First-principles data

Q: What does r2SCAN+rVV10 give for the (11-20) surface of In2AlSb2As in P3m1 (11.1 Å film)?
A: The computed minimum direct band gap is 1.033 eV.